Calculated properties

Task: estimate the PBE-D3 result for SiGeO4 zeolite TON with 12 bridging CF2 groups.
Answer: elastic modulus under isotropic strain 31.5 GPa, static relative permittivity 4.40 and theoretical density 2.74 g/cm3

Q: What does r2SCAN-D4 give for SiO2 zeolite TON with 4 bridging CF2 groups?
A: The elastic modulus under isotropic strain is 30.2 GPa.